First-principles data

| Crystal | Space group | Theory | K_0 [GPa] |
|---|---|---|---|
| triclinic Cr8MgGa | P-1, no. 2 | hybrid DFT (HSE06) | 218 |
| orthorhombic Zn2PbO4 | Cmmm, no. 65 | MACE-MPA-0 (machine-learned potential) | 129 |
| cubic MgZrRuRh | F-43m, no. 216 | hybrid DFT (HSE06) | 166 |
| tetragonal CdAlInS4 | I-4, no. 82 | PET-OMat-S (machine-learned potential) | 13 |